First-principles data

Mg2AgIn in P4/mmm | r²SCAN | mean atoms-in-molecules (AIM) basin volume for Mg 7.0 Å³ | mean atoms-in-molecules (AIM) basin volume for Ag 31.5 Å³ | mean atoms-in-molecules (AIM) basin volume for In 35.4 Å³
TiRh2Pt5 in Pbam, no. 55 | r²SCAN | mean atoms-in-molecules (AIM) basin volume for Ti 8.6 Å³ | mean atoms-in-molecules (AIM) basin volume for Rh 14.2 Å³ | mean atoms-in-molecules (AIM) basin volume for Pt 16.3 Å³